According to LDA, AlIn3Sb2As2 (C2) has a volume of 29 A^3/atom. According to r²SCAN, Zintl phase TlNa (under biaxial strain of +1% in the (110) plane) has a calculated E_gap of 0.0 eV.